Computed values

Calculations on the (331) surface of Li5IrPd4In6 (F-43m) with RPBE yield a DFT (RPBE) adsorption energy for C* of 2.77 eV.

Calculations on the (0 0 1) facet of tetragonal ThB₂C₂ (P4/mbm) with RPBE yield a DFT (RPBE) adsorption energy for C* of 1.28 eV.

Calculations on the (0 0 1) facet of ThCr2Si2-type BaRu₂As₂ (I4/mmm) (slab: large) with RPBE yield a DFT (RPBE) adsorption energy for C* of 2.83 eV, a DFT (RPBE) adsorption energy for O* of -0.24 eV and a RPBE adsorption energy of C relative to that of O of 3.07 eV.

With RPBE, we obtain for the (210) surface of LaIrIn (Pnma) a DFT (RPBE) adsorption energy for C* of 2.84 eV.

Calculations on the (0001) facet of rhombohedral Mg₂IrCu₃ (R-3m) with RPBE yield a DFT (RPBE) adsorption energy for C* of 2.79 eV.

Calculations on orthorhombic Ni₄IrCu₉Ga₂ (Cmmm) with RPBE (remark: relaxed again to a volume 8% larger than its try's) yield a DFT (RPBE) adsorption energy for C* of 2.43 eV.

With RPBE, we obtain for the (0 1 0) facet of orthorhombic Sr₃Ir (Cmcm) a DFT (RPBE) adsorption energy for C* of 2.60 eV, a ΔE_CH₃* (RPBE) of 0.62 eV and a RPBE adsorption energy of C relative to that of CH₃ of 1.98 eV.

Calculations on the (1 0 1) facet of orthorhombic ScNiGe (Pnma) with RPBE yield a DFT (RPBE) adsorption energy for C* of 2.28 eV.

With RPBE, we obtain for the (12-31) facet of hexagonal Mg₂Fe₃Ni₉P₇ (P-6) a DFT (RPBE) adsorption energy for C* of 2.14 eV, a DFT (RPBE) adsorption energy for O* of -0.27 eV and a RPBE adsorption energy of C relative to that of O of 2.40 eV.

Calculations on the (1 0 1) facet of tetragonal Pt₄Zn₁₁Al (P4/mmm) (slab: large) with RPBE yield a DFT (RPBE) adsorption energy for C* of 3.43 eV, a DFT (RPBE) adsorption energy for O* of -0.50 eV and a RPBE adsorption energy of C relative to that of O of 3.92 eV.

With RPBE, we obtain for the (12-31) facet of hexagonal Sc₂Ni₁₂P₇ (P-6) a DFT (RPBE) adsorption energy for C* of 2.65 eV, a DFT (RPBE) adsorption energy for O* of -0.46 eV and a RPBE adsorption energy of C relative to that of O of 3.11 eV.

Calculations on the (0 0 1) facet of orthorhombic ordered CoTeBr₀.₅Cl₀.₅ (Pmm2) with RPBE yield a DFT (RPBE) adsorption energy for C* of 3.90 eV.

With RPBE, we obtain for the (0 0 1) facet of monoclinic SnIr₂Te₂Se (P2₁) a DFT (RPBE) adsorption energy for C* of 3.60 eV.

Calculations on the (112) surface of Nb2HgZn5 (P4/mmm) with RPBE yield a DFT (RPBE) adsorption energy for C* of 1.81 eV.

With RPBE, we obtain for the (1 0 3) facet of tetragonal NiPt₂Sn₆ (I4/mmm) a DFT (RPBE) adsorption energy for C* of 3.95 eV, a ΔE_CH₃* (RPBE) of 0.84 eV and a RPBE adsorption energy of C relative to that of CH₃ of 3.11 eV.

Calculations on the (1 1 0) facet of cubic MnCoNiGe (F-43m) (slab: large) with RPBE yield a DFT (RPBE) adsorption energy for C* of 1.86 eV, a DFT (RPBE) adsorption energy for O* of -0.21 eV and a RPBE adsorption energy of C relative to that of O of 2.07 eV.

Calculations on the (1 0 1) facet of MoPt2-type VPt₂ with RPBE yield a DFT (RPBE) adsorption energy for C* of 1.95 eV, a ΔE_CH₃* (RPBE) of 0.64 eV and a RPBE adsorption energy of C relative to that of CH₃ of 1.31 eV.

Calculations on the (1 1 0) facet of cubic FeCoNiGa (F-43m) (slab: large) with RPBE yield a DFT (RPBE) adsorption energy for C* of 1.76 eV, a DFT (RPBE) adsorption energy for O* of 0.03 eV and a RPBE adsorption energy of C relative to that of O of 1.73 eV.

Calculations on the (0 0 1) facet of orthorhombic Sr₁₀Al₄Si₆O (Immm) with RPBE yield a DFT (RPBE) adsorption energy for C* of 2.62 eV.

With RPBE, we obtain for the (0 1 0) facet of orthorhombic CePt₄Ga (Cmmm) a DFT (RPBE) adsorption energy for C* of 2.83 eV, a ΔE_CH₃* (RPBE) of 0.42 eV and a RPBE adsorption energy of C relative to that of CH₃ of 2.41 eV.

With RPBE, we obtain for the (1 0 3) facet of tetragonal LaPd₂Ge₂ (I4/mmm) a DFT (RPBE) adsorption energy for C* of 2.98 eV, a ΔE_CH₃* (RPBE) of 0.91 eV and a RPBE adsorption energy of C relative to that of CH₃ of 2.07 eV.

With RPBE, we obtain for the (0 1 0) facet of monoclinic TiSi₃₉C₄₀ (Pm) (slab: large) a DFT (RPBE) adsorption energy for C* of 2.44 eV.

With RPBE, we obtain for the (1 0 1) facet of orthorhombic Pd₂GaSn₃ (Pcca) a DFT (RPBE) adsorption energy for C* of 3.73 eV, a ΔE_CH₃* (RPBE) of 0.95 eV and a RPBE adsorption energy of C relative to that of CH₃ of 2.78 eV.

With RPBE, we obtain for the (10-14) facet of rhombohedral ScTaC₂ (R-3m) a DFT (RPBE) adsorption energy for C* of 2.44 eV.

With RPBE, we obtain for the (0 0 1) facet of orthorhombic Rh₅In₆ (Immm) a DFT (RPBE) adsorption energy for C* of 3.21 eV, a ΔE_CH₃* (RPBE) of 1.13 eV and a RPBE adsorption energy of C relative to that of CH₃ of 2.08 eV.

Calculations on the (10-10) facet of hexagonal Fe₉GaGe₂ (P6₃/mmc) with RPBE yield a DFT (RPBE) adsorption energy for C* of 1.85 eV, a DFT (RPBE) adsorption energy for O* of -0.10 eV and a RPBE adsorption energy of C relative to that of O of 1.94 eV.

With RPBE, we obtain for the (1 0 0) facet of monoclinic Pd₂GaGe (P2₁) a DFT (RPBE) adsorption energy for C* of 3.86 eV, a ΔE_CH₃* (RPBE) of 0.90 eV and a RPBE adsorption energy of C relative to that of CH₃ of 2.96 eV.

With RPBE, we obtain for cubic ZrCu₄Cd (F-43m) a DFT (RPBE) adsorption energy for C* of 2.83 eV.

With RPBE, we obtain for the (11-20) facet of rhombohedral ordered OsGe₀.₂₅Si₀.₇₅ (R-3m) a DFT (RPBE) adsorption energy for C* of 2.06 eV.

Calculations on the (0 0 1) facet of orthorhombic Mo₂Ru₅Zn₃ (Cmcm) with RPBE yield a DFT (RPBE) adsorption energy for C* of 2.92 eV.

Calculations on the (1 0 0) facet of monoclinic BiRh₂Te₃ (Pc) with RPBE yield a DFT (RPBE) adsorption energy for C* of 4.33 eV, a ΔE_CH₃* (RPBE) of 1.03 eV and a RPBE adsorption energy of C relative to that of CH₃ of 3.30 eV.

Calculations on the (1 1 0) facet of L21 Co₂FeGe (slab: large) with RPBE yield a DFT (RPBE) adsorption energy for C* of 1.77 eV, a DFT (RPBE) adsorption energy for O* of 0.03 eV and a RPBE adsorption energy of C relative to that of O of 1.73 eV.